DFT results

In3SbTe2 [Immm], (100) surface, 8.6 Å film / r2SCAN+SOC (remark: doubtful: it includes the strain energy of another functional's geometry) / γ_surf 0.35 J m⁻²
(100) Rh5Pt2 surface [I4/mmm], 6.7 Å thin film / HSE06 hybrid DFT (remark: doubtful: it includes the strain energy of another functional's geometry) / γ_surf 2.40 J m⁻²
(100) Rb2VCl3F surface [Immm], 10.5 Å thin film / AM05 (remark: not the ground state; doubtful: it includes the strain energy of another functional's geometry) / γ_surf 0.31 J m⁻²
(10-10) CaCuAs surface [P-62m], 11.7 Å thin film / GGA-PBEsol / γ_surf 1.04 J m⁻²
(100) CsNaPo surface [P4/nmm], 8.0 Å thin film / HSE06 hybrid DFT / γ_surf 0.26 J m⁻²
(100) Sr2Ti2As2OF2 surface [I4/mmm], 8.0 Å thin film / r2SCAN meta-GGA / γ_surf 1.12 J m⁻²
(100) SrCu3Ge2 surface [C2/m], 14.2 Å thin film / GGA-PBEsol / γ_surf 1.09 J m⁻²
(100) Ag2GeS3 surface [Imm2], 7.6 Å thin film / GGA-PBEsol / γ_surf 0.25 J m⁻²